DFT results

Calculations on LiInO2 [R-3m] with TM yield an average electron effective mass of 0.32 m0.
With r2SCAN meta-GGA, we obtain for HgNa2S2Se2Si [C2] an average electron effective mass of 0.22 m0.
Calculations on AsCaNa3Sb2Sr2 [Amm2] with DFT (PBEsol) yield an average electron effective mass of 0.13 m0.
With DFT-LDA, we obtain for ScBi3Se6 (scandium bismuth selenide) [R3m] an average electron effective mass of 0.16 m0.
With DFT (PBEsol), we obtain for KNaZn2As2 (potassium sodium zinc arsenide) [P-3m1] an average electron effective mass of 0.05 m0.
Calculations on Br3IK2 [C2/m] with DFT (PBEsol) yield an average electron effective mass of 0.73 m0.
Calculations on KY2FeO6 [R-3] with DFT (PBEsol) (remark: doubtful) yield an average electron effective mass of 2.46 m0.
Calculations on Mg6SO3Se2 [P1] with DFT (PBEsol) yield an average electron effective mass of 0.22 m0.
Calculations on SnPb3Se3Te [R3m] with DFT (PBEsol) yield an average electron effective mass of 0.45 m0.
With WC, we obtain for Ba4SSe3 [Pmmm] (remark: doubtful) an average electron effective mass of 0.38 m0.
Calculations on BeCd5Te6 [R3] with TASK yield an average electron effective mass of 0.16 m0.
With BEEF-vdW, we obtain for Ga2GeS [I-42d] (remark: doubtful: the gap is so narrow that the bands may be inverted) an average electron effective mass of 0.03 m0.